According to transition-state theory on r²SCAN+rVV10, the reaction Mo(PhEt)2 → Mo(PhEt)* + PhEt (Mo(PhEt)2 = bis(ethylbenzene)molybdenum) on clean a-HfO2 surface (lateral cell area 1.19 nm², under 10 Pa of gas) (remark: this method missed its lab check on sticking probabilities; a higher saddle may lie on the way; a lower path may exist; an unconfirmed saddle; an upper limit; crowded by its periodic images; one patch of a glass that a learned potential made) has an Arrhenius activation energy E_a with the adsorbed state as initial state, T = 250 °C of 1.72 eV, a log10(A / s⁻¹) for the reaction from the adsorbed state at 250 °C of 12.6 and a common logarithm of the forward reaction rate coefficient (per second, from the adsorbed state) at 250 °C of -3.9.